First-principles data

CuAu-I GaAlAs2, Co-on-Ga substitution (CoGa), ordered alloy, elemental reference states for all atomic chemical potentials
functional: r2SCAN with HSE06 band edges
remark: not checked against measurements
formation energy with Fermi level in mid gap: 1.39 eV
most stable charge with Fermi level in mid gap: -1 e

Ga vacancy decorated with H near the interface of a Si3N4 overlayer on the polar faces of Al0.25Ga0.75N, cation-polar (0001) Al0.25Ga0.75N/Si3N4 interface #1, site 3.2 Å into Al0.25Ga0.75N
functional: HISS
remark: one site in one model; the defect moves or rebonds away from this site; includes a wider rearrangement of the stack; not checked against measurements
binding energy (positive if bound) relative to a free H atom (charge +4 before and after): 4.70 eV
binding energy (positive if bound) relative to a free H atom (charge +3 before and after): 4.07 eV
binding energy (positive if bound) relative to a free H atom (charge +2 before and after): 4.65 eV
binding energy (positive if bound) relative to a free H atom (Fermi level at the VBM of Al0.25Ga0.75N): 4.70 eV

subsurface interstitial S under the Si-terminated MnP-type RhSi(011) surface, axes b < a < c, 1.3 S atoms/nm², most stable site up to 2.15 Å deep
functional: BEEF-vdW on rescaled rev-vdW-DF2 geometries
remark: the same calculation in rev-vdW-DF2 missed its lab check on pure metals; metastable, as a structure with a displaced host atom lies over 1 eV lower
absorption energy (S taken from gaseous H2S minus H2, negative if exothermic): 2.92 eV
energy relative to S on the surface: 3.76 eV

(10-10)-oriented β-phase Si3N4, starting from a bare surface, with 3.0 adsorbed H per square nanometer, 1.32 nm^2 surface supercell
functional: r2SCAN+rVV10
remark: a rebuilt layer, which a real surface needn't reach
number of broken back bonds in the cell: 3

amorphous ternary oxide containing indium and zinc in a mole ratio of 2 to 1, In atom (bonded to 6 O; to 5 O without the defect; 2.61 Å from the defect) at interstitial H (charge +1; as a hydroxyl; nearest metals In at 2.6 Å, In at 2.7 Å, In at 3.0 Å, In at 3.1 Å and In at 3.1 Å)
functional: r2SCAN
remark: such values missed their lab check, which had only other elements; a learned potential made the glass; includes a lasting rearrangement of the glass
quadrupole coupling C_Q of ¹¹⁵In: 260 MHz
field-gradient asymmetry η: 0.09

tetragonal SrTiO3, Mg-on-Ti substitution next to an interstitial H atom (Mg(Ti)–H(i)), charge 0, spin 1/2, about C1 symmetry, nucleus: O with 1 H at 1.82 Å, 1 Ti at 1.86 Å, 1 Mg at 2.07 Å and 3 Sr at 2.71 to 2.92 Å, 2.76 Å from the atom with the most spin
functional: DD-PBE0 on HSE06 geometries
remark: this charge is never the stable one; some of the distortion may be the host's own
isotropic ¹⁷O hyperfine coupling a: -9.64 MHz
axial ¹⁷O hyperfine coupling b (A∥ = a + 2b): -9.67 MHz
quadrupole coupling eQVzz/h of ¹⁷O: 1.00 MHz
net spin on the atom (in its Voronoi cell): 0.057 electrons

K_i near the a-SiO2/a-InGaZnO4 interface, 2.0 Å into the amorphous SiO2 from interface 2, bonded to 6 O at charge +1, Fermi level at the VBM of amorphous InGaZnO4, against bcc K
functional: HSE06
remark: one site in one model; a hybrid's energy for a metal is a doubtful reference; not checked against measurements
formation energy (charge +1): -4.80 eV

amorphous ternary oxide containing indium and zinc in a mole ratio of 1 to 3, O atom (bonded to 1 In and 3 Zn; to 1 In and 4 Zn without the defect; 3.22 Å from the defect) at an O vacancy with one H 3.9 Å away (charge -1; as H on metal; the missing O was bonded to 1 In and 3 Zn; the metals nearest to the vacant site are Zn at 1.5 Å, Zn at 1.7 Å, Zn at 1.8 Å, Zn at 2.6 Å and Zn at 2.9 Å)
functional: r2SCAN
remark: not checked against measurements; a learned potential made the glass; metals trap two of the electrons, and in HSE06 such forms are almost never as stable as charge +1; without the cell's charged background, about 0.2 eV higher per unit of positive charge; with the core hole its sign may differ
initial-state O 1s binding-energy shift (relative to its element's mean in the defect-free film): -0.09 eV
initial-state O 1s binding-energy shift (relative to the same atom without the defect): 0.05 eV

pristine α-Al2O3(0001), etch step CH3Cl(g) → CH3 (on 1 O) + Cl (on 1 Al), with the surface's O-Al and O-Al formed (CH3Cl breaking its C-Cl bond), 1.37 nm^2 surface supercell
functional: transition-state theory on ωB97M-V//r2SCAN+rVV10
remark: not checked against measurements
log10 of the rate of crossing the barrier in s⁻¹ (from the gas at 1 Torr, per free site, 250 °C): -3.1
log10 of the rate of crossing the barrier in s⁻¹ (from the gas at 1 Torr, per free site, 600 °C): -1.2
log10 of the rate constant of crossing the barrier in s⁻¹ (from the adsorbed state, 25 °C): -10.2
log10 of the rate constant of crossing the barrier in s⁻¹ (from the adsorbed state, 250 °C): -0.7
log10 of the rate constant of crossing the barrier in s⁻¹ (from the adsorbed state, 600 °C): 4.3

amorphous Ga-Zn oxide (Ga:Zn = 5:1), O atom (bonded to 3 Ga; 3.45 Å from the defect) at an O vacancy holding one H (charge +1; as H on metal; the missing O was bonded to 3 Ga; nearest metals Ga at 1.9 Å, Ga at 2.0 Å, Ga at 2.3 Å, Ga at 3.4 Å and Ga at 3.4 Å)
functional: r2SCAN
remark: such values missed their lab check; a learned potential made the glass
quadrupole coupling C_Q of ¹⁷O: 5.27 MHz
field-gradient asymmetry η: 0.18

Si substituting for Hf paired with an O vacancy at the 180° domain wall on (100) in polar orthorhombic (Pca2₁) HfO2, opposite tetragonal pattern on the two sides of the wall, polar layers matched, in the 0 charge state, at (0, 0, 0) plus (0.25, -0.25, 0.25) of the non-polar parent cell, 3-fold O position, 51 Å² wall area per defect
functional: r2SCAN+rVV10
remark: not checked against measurements; the defect partly reverses its neighbours; the wall is held partway through a step, so it depends on the defects' spacing
binding energy to the wall (positive if they attract): 0.631 eV

slab model of the tetragonal ZrO2 (100) surface (P42/nmc, free-standing, 8 cation layers), (a, b, c) = (3.6, 3.6, 5.2) Å for indexing, bare slab in a (2 × 1) simulation cell
functional: r2SCAN+rVV10
remark: not checked against measurements; it may have no barrier to the lower form; only metastable
effective coordination number in cation layer 1 (counted from the face with the higher vacuum level): 4.3
effective coordination number in cation layer 2 (counted from the face with the higher vacuum level): 6.4
effective coordination number in cation layer 3 (counted from the face with the higher vacuum level): 6.5
effective coordination number in cation layer 4 (counted from the face with the higher vacuum level): 6.6
effective coordination number in cation layer 5 (counted from the face with the higher vacuum level): 6.6
effective coordination number in cation layer 6 (counted from the face with the higher vacuum level): 6.9

Ta-doped Σ27(115)[1-10] STGB in fcc Cu, 1 solute atom per 1.00 nm²
functional: RPBE
remark: the same calculation in r2SCAN missed its lab check
segregation energy from a substitutional site in bulk Cu (negative if bound) (most stable site): -0.42 eV

vapor-phase oxidative addition (OA) step RhH(CO)3 + H2S → RhH2(SH)(CO)3
functional: PW6B95-D3(BJ)//ωB97X-D3(BJ)
remark: the same calculation in ωB97M-V missed its lab check on activation energies
activation enthalpy at 298 K (from separated reactants, singlet path): 42.7 kJ/mol

the reaction SiI* + H* → HI* + Si* on Si-terminated HfSi(210) (axes b < c < a)
functional: rev-vdW-DF2
remark: not checked against measurements
reaction energy (each species adsorbed separately): 0.96 eV

InAl3P4 in P-43m, interstitial Si atom (Si(i)), alloy with an ordered atomic arrangement
functional: r2SCAN with HSE06 band edges
remark: a lower state may be missing; the guest may have taken a host atom's site; a charge may not be stable; the host's gap may be too narrow
transition level above valence band (0/-1): 2.36 eV
transition level below conduction band (0/-1): 0.04 eV